Calculated properties

Formula & Space group & Method & Formation energy per atom [eV per atom] & experiment \\
\hline
Pt3Pd2B2 & C2/m & r²SCAN & -0.21 & - \\
Nb4W2Mo3 & P-3m1 & r²SCAN & -0.09 & - \\
Mn4Zr2P3 & P-62m & r²SCAN & -0.91 & - \\
AlCuGe & F-43m & r²SCAN & -0.07 & - \\
BaNiAl & P213 & r²SCAN & -0.22 & - \\
Ga3Pt4CaBa2 & P-4m2 & r²SCAN & -0.87 & - \\
Na7Al(CO3)2(HCO3)2F4 & P-1 & r²SCAN & -2.14 & - \\
Bi6MgO8(SO4)2 & C2 & r²SCAN & -1.59 & - \\
PdY2Si2 & P4/mbm & r²SCAN & -0.91 & - \\
silver indium diselenide & P3m1 & r2SCAN+rVV10 & -0.41 & AgInSe2 (I-42d): formation enthalpy -241.8 kJ/mol \\
C14H12Br2HgN2O4 & C2/c & r2SCAN+rVV10 & -0.26 & - \\
Pt5PdMn2 & Pbam & r²SCAN & -0.49 & - \\
Ag8SeCl6 & R-3 & r²SCAN & -0.51 & - \\
Cu2BaGe & Pmmn & r²SCAN & -0.30 & - \\
C9H18N2O2 & P-1 & r2SCAN+rVV10 & -0.32 & - \\
MgTbKBr6 & P-31c & r2SCAN+rVV10 & -1.96 & - \\